Computed values

Mn4CoIr3 [I4/mmm] was studied in DFT-PBEsol, where its electronic density of states near the Fermi level (within about 0.2 eV) equals 0.703 states/eV per atom, its electron spin polarization in an energy window around E_F equals 77.18 %, its largest local spin magnetic moment μ_spin equals 3.167 μ_B, its atomic orbital magnetic moment (most magnetic element) equals 0.079 μ_B, its isotropic shear modulus μ (Hill approximation) equals 96.63 GPa and its VRH-averaged elastic modulus E equals 255.4 GPa.